Computed values

At the r²SCAN ΔSCF on r²SCAN+rVV10 geometries level, a C atom (in a molecule with no bond to the surface; bonded to 3 H and C; 3.3 Å above the adsorbate-free surface's top heavy atom) of intact adsorbed acetylacetone (enol) on TMS-functionalized α-cristobalite SiO2(101) with 2.4 O-TMS and 2.4 OH per nm² (surface concentration Γ = 0.61 nm⁻²) (remark: its lab check passed, but had no case like this; one of several forms of this termination; at best metastable, as a reacted form is lower) shows a core-level C 1s binding energy (from the vacuum level of the adsorbate-free surface, calibrated to one measured line) of 291.08 eV.